DFT results

We ran one-shot HSE06 on r2SCAN+rVV10 orbitals and geometries on an unsupported (101) nanosheet comprising 8 cationic layers of t-ZrO<sub>2</sub> (P42/nmc) (indexed on a 3.6 × 3.6 × 5.2 Å cell, with 4 × (O replaced by 2 F) on each face per 45 Å² cell) (remark: this method missed its lab check; it may have no barrier to the lower form; only metastable; the k-mesh can miss a band edge) and found that its ionisation energy (from the bulk band edge, face with the higher vacuum level) is 9.97 eV and its ionisation energy (from the bulk band edge, face with the lower vacuum level) is 9.94 eV. We ran HSE06 on r2SCAN+rVV10 geometries on a free-standing (101) film of 3 cation layers cut from tetragonal (P42/nmc) Hf0.5Zr0.5O2 (indexed on a 3.6 × 3.6 × 5.2 Å cell, Hf and Zr in alternate planes, with 4 × (O replaced by 2 F) on each face per 45 Å² cell) (remark: not checked against measurements; the film left that phase as it relaxed, and what it became depends on the search; the phase may yet survive in DFT; the k-mesh can miss a band edge) and found that its ionisation energy (face with the higher vacuum level) is 10.32 eV, its ionisation energy (face with the lower vacuum level) is 9.36 eV, its electron affinity (face with the higher vacuum level) is 4.57 eV, its electron affinity (face with the lower vacuum level) is 3.61 eV and its calculated band gap (counting any surface states) is 5.8 eV. When a free-standing (001) slab of monoclinic (P21/c) HfO<sub>2</sub> with 6 cation layers (at +1.5% biaxial strain, bare) is calculated with one-shot HSE06 on r2SCAN+rVV10 orbitals and geometries (remark: not checked against measurements; the k-mesh can miss a band edge), the ionisation energy (mean of both faces) is 8.02 eV, the electron affinity (mean of both faces) is 2.67 eV and the calculated band gap (counting any surface states) is 5.4 eV.